Computed values

## 5-coordinate surface site on α-AlF3(01-12), reaction Al(tfac)2* + F* → Al vacancy + AlF(tfac)2(g) (tfac = trifluoroacetylacetonate) at a top Al atom (originally bonded to 5 F), 1.92 nm² cell
rev-vdW-DF2//r²SCAN+rVV10 results
remark: not checked against measurements; a state may be metastable
ΔE_des of the etch product: 4.18 eV

## surface-fluorinated monoclinic ZrO2(-111) (F coverage: 18.0 atoms/nm²), reaction ZrCl4* → Zr vacancy + ZrCl4(g) at a top Zr atom (originally bonded to 6 F; already out on the surface, 6.4 Å from its lattice site), in a rebuilt form of the surface, 1.33 nm² cell
rev-vdW-DF2//r²SCAN+rVV10 results
remark: not checked against measurements; a state may be metastable; the surface has many rebuilt forms, and lower ones may exist; the surface is metastable, as it has a lower form
ΔE_des of the etch product: 1.60 eV

## pristine hexagonal La2O3(0001), reaction LaCl3(PMe3)* + 3 H* (on O) → La vacancy holding 3 H + LaCl3(PMe3)(g) at a top La atom (originally bonded to 6 O), 1.20 nm² cell
RPBE//r²SCAN+rVV10 results
remark: not checked against measurements; a state may be metastable
ΔE_des of the etch product: 1.56 eV

## (110) facet of CuCl, reaction Cu(SCH3)* → Cu vacancy + Cu(SCH3)(g) at a top Cu atom (originally bonded to 3 Cl), 1.60 nm² cell
r²SCAN+rVV10 results
remark: not checked against measurements; the whole slab distorted, so it may not be the real surface
ΔE_des of the etch product: 3.85 eV

## (110) surface of α-PdCl2, reaction Pd(OH)* + Cl* → Pd vacancy + PdCl(OH)(g) at a top Pd atom (originally bonded to 4 Cl), 1.55 nm² cell
r²SCAN+rVV10 results
remark: not checked against measurements; another spin state is close in energy
ΔE_des of the etch product: 5.29 eV